First-principles data

Q: What does DFT (PBEsol) give for a (100)-oriented surface of Nb$_{3}$N (space group Pnma) (film 13.7 angstroms in thickness)?
A: The surface energy is 2.59 J/m².

Q: What does r2SCAN meta-GGA give for Zr$_{Ta}$ in BiTa$_{2}$K$_{3}$O$_{9}$ (space group P-3m1) (1 out of 4) (remark: doubtful: the moment doesn't fit the electron count, so bands are partly filled on this k-mesh)?
A: The net spin moment of the cell is 0.525 μB and the largest spin moment on one atom is 0.072 μB.